Computed values

Task: estimate the r2SCAN+D3(BJ)+SOC result for Pd<sub>3</sub>Pt(11-20) surface in P-6m2 (8.2 Å film).
Answer: vacuum work function 4.90 eV

Q: What does r2SCAN+D3(BJ)-ATM give for CuHf<sub>6</sub>Te<sub>2</sub>(10-10) surface in P-62m (13.0 Å film)?
A: The vacuum work function is 3.73 eV.

Task: estimate the r2SCAN result for an atomically thin sheet of Cr<sub>2</sub>PdTe<sub>6</sub> in P-31m (1 layer).
Answer: vacuum work function 5.26 eV

Q: What does PBEsol give for Al<sub>3</sub>Cu<sub>2</sub>HfNiSc<sub>2</sub>(010) surface in Amm2 (12.0 Å film)?
A: The vacuum work function is 3.60 eV.

Task: estimate the PBEsol result for AgAuCuIn<sub>3</sub>(110) surface in C2/m (14.1 Å film).
Answer: vacuum work function 4.31 eV

Q: What does HSEsol give for a slab model of the (10-10) surface of CaSn<sub>2</sub> (about 12 Å thick, with Ge for the outermost Sn) (remark: doubtful: this k-mesh is coarse for a metal)?
A: The vacuum work function is 4.44 eV.

Q: What does HSE06 give for As<sub>3</sub>TaW(100) surface in C2/m (5.5 Å film) (remark: doubtful)?
A: The vacuum work function is 4.98 eV.

Task: estimate the vdW-DF2 result for NiPd<sub>5</sub>(10-10) surface in R32 (5.4 Å film).
Answer: vacuum work function 5.05 eV

Q: What does BLYP give for CuMgNiSc(110) surface in F-43m (6.6 Å film)?
A: The vacuum work function is 3.30 eV.

Q: What does PBEsol give for the (110) surface of MoCo2Al in P4/mmm (5.7 Å film)?
A: The vacuum work function is 4.71 eV.

Q: What does r2SCAN give for Al<sub>4</sub>MoRu(010) surface in Cmmm (12.7 Å film)?
A: The vacuum work function is 3.86 eV.

Q: What does HSE06 give for a slab model of the (100) surface of Mo<sub>2</sub>NiRu (about 8 Å thick ({110} on the underlying tetragonal axes), with Cu for the outermost Ni)?
A: The vacuum work function is 4.30 eV.

Q: What does HSEsol+SOC give for BaPRu(100) surface in P4/nmm (4.0 Å film)?
A: The vacuum work function is 3.52 eV.

Q: What does BEEF-vdW give for Bi<sub>3</sub>Sb<sub>2</sub>Te<sub>2</sub>(110) surface in C2/m (8.5 Å film)?
A: The vacuum work function is 4.78 eV.

Q: What does HSE06 give for NbSbSi(100) surface in P4/nmm (9.1 Å film)?
A: The vacuum work function is 4.39 eV.

Task: estimate the r2SCAN result for Hf<sub>4</sub>N<sub>5</sub>Nb(001) surface in I4/m (9.0 Å film).
Answer: vacuum work function 2.19 eV

Task: estimate the PBEsol result for As<sub>2</sub>CuU(100) surface in P4/nmm (5.9 Å film).
Answer: vacuum work function 3.90 eV

Q: What does HSE06 give for Ga<sub>2</sub>LaPd<sub>2</sub>Sc(10-10) surface in P-3m1 (15.4 Å film)?
A: The vacuum work function is 4.19 eV.

Task: estimate the HSE06 result for Al<sub>3</sub>IrMg<sub>2</sub>(10-10) surface in P6<sub>3</sub>/mmc (9.1 Å film).
Answer: vacuum work function 3.83 eV

Task: estimate the r2SCAN+rVV10 result for CoGeIrTi(100) surface in I-4m2 (9.6 Å film).
Answer: vacuum work function 4.30 eV

Task: estimate the optB88-vdW result for an atomically thin sheet of Nb<sub>2</sub>PdS<sub>6</sub> in C2/m (2 layers).
Answer: vacuum work function 5.90 eV

Task: estimate the r2SCAN result for BiMnSe<sub>3</sub>(100) surface in P2<sub>1</sub>/m (12.0 Å film).
Answer: vacuum work function 4.95 eV

Task: estimate the HSE06 result for the (100) surface of Nb4N5 in I4/m (6.8 Å film).
Answer: vacuum work function 2.84 eV

Task: estimate the HSE06 result for AuPdSc<sub>2</sub>(110) surface in P4/mmm (9.4 Å film).
Answer: vacuum work function 3.46 eV

Task: estimate the HSEsol result for AgZn<sub>4</sub>(100) surface in C2/m (11.8 Å film).
Answer: vacuum work function 4.31 eV

Task: estimate the PBEsol result for the (010) surface of Sr2NiGe2 in C2/m (6.4 Å film).
Answer: vacuum work function 3.29 eV

Task: estimate the r2SCAN result for Pd<sub>5</sub>Zn(10-10) surface in P-62m (12.3 Å film).
Answer: vacuum work function 4.65 eV

Task: estimate the r2SCAN+rVV10 result for FeGaMnV(110) surface in F-43m (6.0 Å film) (remark: doubtful).
Answer: vacuum work function 4.62 eV

Task: estimate the HSE06 result for In<sub>3</sub>Ni<sub>2</sub>(11-20) surface in P-3m1 (8.7 Å film).
Answer: vacuum work function 4.36 eV

Q: What does HSE06 give for Cu<sub>4</sub>Ti(100) surface in I4/m (8.7 Å film)?
A: The vacuum work function is 4.47 eV.

Q: What does PBEsol give for the (001) surface of LaNiGe2 in Pnma (5.2 Å film)?
A: The vacuum work function is 3.71 eV.

Q: What does rev-vdW-DF2 give for a (100) film of Pt8Al (about 8 Å thick ({110} on the underlying cubic axes), with Pd for the outermost Pt)?
A: The vacuum work function is 5.02 eV.